We ran r2SCAN+rVV10 on LiAuO2 in Immm and found that its mass density is 7.88 g/cc and its crystal binding energy relative to isolated atoms is 3.63 eV atom⁻¹.
We ran r²SCAN on Ca2 Pd3 Sb4 in I4/mmm and found that its mass density is 6.96 g/cc, its decomposition energy ΔEd (compound minus competing phases) is 20 meV/atom, its crystal binding energy relative to isolated atoms is 3.73 eV atom⁻¹ and its density of states at the Fermi level is 0.40 per eV per atom.
We ran r²SCAN on Pt2SnSi in Pmmn and found that its E_f is -0.62 eV atom⁻¹.
We ran GGA-PBE on Os4 Rh1 Ta4 in P4/mmm and found that its E_f is -0.25 eV atom⁻¹.